Compound  Symmetry  Case  Functional  Shortest F-Mo distance [Å]  Displacement of F off the lattice site [Å]
cubic Mo  #229  complex of substitutional Cu_Mo with off-centre F_Mo, 108-site cell, d_pair = 3.29 Å, site-to-site distance 2.73 Å, 1 host neighbor in common, CN(F–Mo) = 5  r2SCAN meta-GGA  2.19  1.04